First-principles data

| Crystal | Symmetry | System | Method | Remark | Result | experiment |
|---|---|---|---|---|---|---|
| NiPt2Co | Pmm2, No. 25 | - | OFR2 | - | average DOS within approximately ±0.2 eV of the Fermi level 1.063 states/eV per atom; average v_F 3.087 10⁵ m/s; spin polarisation in the vicinity of the Fermi level -61.03 %; maximum atom-resolved spin moment 1.968 μ_B | - |
| Ti3ZrN2 (010) surface | Amm2, No. 38 | film 6.9 angstroms in thickness | MS1 | doubtful: it includes the strain energy of another functional's geometry | specific surface energy 2.22 J/m² | - |
| SnAt2 | P6_3mc, No. 186 | two-dimensional (2D) nanosheet, 1L | DFT-LDA | - | conduction-band effective mass 0.18 m_0 | - |
| Bi4Mg2CaSrCs4 | I-42m, No. 121 | - | PET-MAD-S 1.6 (machine-learned potential) | - | atomic volume 43.5 Å^3/atom | - |
| Sc3Rh2PdGa3 | P-62m | - | HSE06 hybrid DFT | - | calculated VBM–CBM gap 0.00 eV | - |
| Sr2AuAg3Al4 | P-4m2 | neutral Al vacancy (site 2 of 3), 30-atom cell | r2SCAN meta-GGA | - | average outward breathing displacement of the defect's nearest neighbours -0.018 Å; maximum change in position of a host atom 0.203 Å | - |
| ScNiGa4 | P21/m | Cd substituting for Ga (2-fold site), 1 in 16 | r2SCAN meta-GGA | - | energy of substitution 0.62 eV | - |
| In5ZnPd6 (010) surface | C2/m, No. 12 | film 6.8 angstroms in thickness | HSE06 hybrid DFT | doubtful: it includes the strain energy of another functional's geometry | specific surface energy 0.87 J/m² | - |
| Hf6C | P-31m, No. 162 | neutral missing C atom (VC), 28-atom supercell, C-rich conditions | SevenNet-0 (machine-learned potential) | - | ΔE_f 2.24 eV | - |
| ScAsTe (100) surface | P4/nmm, No. 129 | film 9.7 angstroms in thickness | DFT-LDA | doubtful: it includes the strain energy of another functional's geometry | specific surface energy 1.11 J/m² | - |
| Ti6Na2O13 | P-1, No. 2 | substitutional Ta impurity at the Ti site (TaTi) (site 2 of 3), 1/12 substitution | r2SCAN+D3(BJ)-ATM | - | calculated largest energy gap near the Fermi level 3.460 eV; calculated energy gap between occupied and unoccupied states 0.000 eV | undoped Ti6Na2O13 (C2/m): band gap 3.5 eV (powder) |
| Y5SbSe4 | C2/m, No. 12 | substitutional Cl impurity at the Se site (ClSe) (site 2 of 2), 1/20 substitution | SevenNet-l3i5 (machine-learned potential) | - | energy of substitution 0.98 eV | - |
| Ni3Cu4 | C2/m | (100) surface, 10.8 Å film | r2SCAN+rVV10 | - | specific surface energy 2.53 J/m² | - |
| Pd4ScCa2Ge3 | P-4m2, No. 115 | neutral N interstitial defect (N_i), relative to the pure elements, supercell of 30 atoms | TM | doubtful: it includes the strain energy of another functional's geometry | ΔE_f -0.10 eV | - |
| Hf3ZrO2 | Imma | - | MACE-MPA-0 (machine-learned potential) | - | enthalpy of formation -1.82 eV per atom | - |
| Ni3MgB | Pm-3m, No. 221 | neutral missing B atom (VB), 35-site supercell | r2SCAN+rVV10 | doubtful: the average over energy may be far from the value at the Fermi level itself, and can even change the other way | average DOS within approximately ±0.4 eV of the Fermi level 0.484 states/eV per atom | - |
| Sb2SSeTe | P1, No. 1 | neutral missing Te atom (VTe) (site 1 of 3), relative to the pure elements, supercell of 30 atoms | BEEF-vdW | doubtful: it includes the strain energy of another functional's geometry | ΔE_f 0.84 eV | - |
| Pb7Se6Te (100) surface | C2/m, No. 12 | film 13.6 angstroms in thickness | MVS | - | conduction band minimum below the vacuum level 3.27 eV | - |
| HfTa3Nb2N6 | P3m1 | neutral N interstitial, 48-atom cell | GGA-PBEsol | - | average DOS within approximately ±0.4 eV of the Fermi level 0.228 states/eV per atom | - |
| InRh4Se8 | F-43m, No. 216 | - | GGA-PBEsol | - | average DOS within approximately ±0.4 eV of the Fermi level 0.540 states/eV per atom | - |
| Cs2MnCl6 | Fm-3m | (110) surface, 14.3 Å film | vdW-DF2 | - | valence band maximum below the vacuum level 7.11 eV | - |
| Sc6P3As2Sb | C2/m, No. 12 | - | GGA-PBEsol | doubtful: it relaxed to a cell whose proportions differ from the given one's by over 8% | average DOS within approximately ±0.4 eV of the Fermi level 0.190 states/eV per atom | - |
| A15 Mo3Ge | Pm-3n, No. 223 | substitutional Zn impurity at the Ge site (ZnGe), 1/8 substitution | r2SCAN meta-GGA | - | average DOS within approximately ±0.4 eV of the Fermi level 0.474 states/eV per atom | - |
| Y3Ni2AuIn3 | P31m | neutral O interstitial, 27-atom cell, from the pure elements | HSE06 hybrid DFT | doubtful: it includes the strain energy of another functional's geometry | ΔE_f -4.00 eV | - |
| Hf3Ni2Zn9 | Immm | - | mBEEF | - | average DOS within approximately ±0.4 eV of the Fermi level 0.461 states/eV per atom | - |
| Ni4CaO8 | R-3m, No. 166 | substitutional Cu impurity at the Ni site (CuNi) (site 1 of 2), 1/8 substitution | DFT-LDA | - | average DOS within approximately ±0.4 eV of the Fermi level 0.647 states/eV per atom; spin polarisation in the vicinity of the Fermi level 13.43 %; total magnetic moment per cell 1.517 μ_B; maximum atom-resolved spin moment 1.003 μ_B | - |
| YB4 | P4/mbm | La substituting for Y, 1 in 8 | MVS | - | average DOS within approximately ±0.4 eV of the Fermi level 0.112 states/eV per atom | - |
| Nb5Ba2O9 | P4/mmm, No. 123 | substitutional Ru impurity at the Nb site (RuNb) (5-fold site), 1/10 substitution | r2SCAN+SOC | doubtful: it includes the strain energy of another functional's geometry | energy of substitution 3.03 eV | - |
| CsCl-type PdMn | - | substitutional Co impurity at the Pd site (CoPd), 1/16 substitution | GGA-PBEsol | - | energy of substitution 0.85 eV | - |
| NiPt14V | P4/mmm, No. 123 | - | PBEsol+DMFT | - | largest lasting magnetic moment of any d shell in the paramagnetic regime 0.440 μ_B; largest equal-time local magnetic moment of any d shell 1.911 μ_B | - |
| AlCu2Ta | P4mm, No. 99 | neutral Al-on-Ta antisite (AlTa), relative to the pure elements, supercell of 32 atoms | OFR2 | doubtful: it includes the strain energy of another functional's geometry | ΔE_f 0.10 eV | - |
| Pd5TiZr2 | I4/mmm, No. 139 | - | r2SCAN meta-GGA | - | average DOS within approximately ±0.4 eV of the Fermi level 0.611 states/eV per atom | - |